In3GaAlN5 [R3m, #160] ((10-10) in-plane biaxial strain of +3%, no out-of-plane cell relaxation) was studied in HSE06, where its calculated smallest direct gap equals 0.953 eV, its energy relative to the unstrained cell equals 28.22 meV/atom and its mean in-plane stress, positive in tension equals 10.38 GPa.
Within PBEsol, ThCdNAs [R-3m, #166] is found to have a calculated band gap of 0.41 eV.